Formula  Symmetry  System  Functional  Result
CuAuSb  P4/nmm  -  PET-OMat-S (machine-learned potential)  highest Γ-point phonon frequency of the simulation cell 158.6 cm^-1
Co1 Ge1 Ni1 Si1  Pm  under uniaxial strain of -1.6% in the [100] direction  PBE  longest Si bond length in the first coordination shell 2.737 Å; average transverse strain 0.764 %